Ca2Cu2Ga intermetallic, (100) film, ~8 Å thick, outermost Ca replaced by Cd by HSE -> calculated band gap 0.00 eV
AgIBr2 (C2/m, monoclinic), Ag-site Hg (Hg_Ag), 1 out of 8 by MACE-MPA-0+D3(BJ) (machine-learned potential) -> substitution energy -0.08 eV
Rh6Al2B (rhodium aluminum boride) (Fm-3m, cubic), Al-site Cd (Cd_Al), 1 out of 8 by r²SCAN -> density of states within about 0.4 eV of the Fermi level 0.718 states/eV per atom
CdHgMg3Se5 (Cm) by r2SCAN50 -> onset of strong absorption (10 per μm) 4.292 eV, reflectance at 589 nm 13.71 %, refractive index at 589 nm 2.176, extinction coefficient at 589 nm 0.000, refractive index at 193 nm 2.616, extinction coefficient at 193 nm 1.067
Nb2W6Mo3 intermetallic (C2/m, monoclinic) by vdW-DF3-opt1 -> density of states within about 0.4 eV of the Fermi level 0.512 states/eV per atom
La2FeZnO6 (lanthanum iron zinc oxide) (R-3, rhombohedral), neutral Fe on the Zn site (Fe_Zn), calculated in a cell of 40 atoms by r²SCAN -> mean outward shift of the defect site's first shell of neighbours -0.144 Å, largest shift of a host atom 0.148 Å
Au3CuIn (Pmmn), (100) surface, 8.3 Å film by HISS (remark: doubtful) -> density of states within about 0.2 eV of the Fermi level 0.263 states/eV per atom
TiSi4C5 (Cm), neutral C-on-Si antisite (site 4 of 4), 30-atom cell by HSE -> calculated widest gap near the Fermi level 2.196 eV, calculated gap between filled and empty levels 2.196 eV
Ti4MnIr (P4/mmm) by GGA-PBEsol -> net moment 0.03 μB/atom
Ta2MoN3 (tantalum molybdenum nitride) (P-6m2, hexagonal), (11-20) face, 5.8 Å thick film by r2SCAN+rVV10 -> density of states within about 0.2 eV of the Fermi level 0.602 states/eV per atom
Fe7Co intermetallic (Fmmm, orthorhombic), Co-site Pt (Pt_Co), 1 out of 4 by PBEsol+DMFT -> largest lasting moment of a d shell in the paramagnet 0.831 μB, largest instantaneous moment of a d shell 2.002 μB
Sc2Pd2Ag intermetallic (P4/mbm, tetragonal), (100) face, 14.7 Å thick film by r2SCAN+SOC (remark: doubtful) -> density of states within about 0.2 eV of the Fermi level 0.729 states/eV per atom